(110) AlRhFeHf surface (F-43m), 10.8 Å thick film; DFT (r2SCAN) (remark: doubtful: it includes the strain energy of another functional's geometry); surface energy 2.24 J/m²
RhAg8 (I4/mmm), (110) surface, 12.0 Å film; DFT (PBEsol); surface energy 1.12 J/m²
(001) manganese ditelluride surface (Pa-3), 6.3 Å thick film; BLYP (remark: doubtful: it includes the strain energy of another functional's geometry); surface energy -0.37 J/m²
(110) Bi2In6Au surface (P2/m), 7.6 Å thick film; MS1 (remark: doubtful: it includes the strain energy of another functional's geometry); surface energy 0.35 J/m²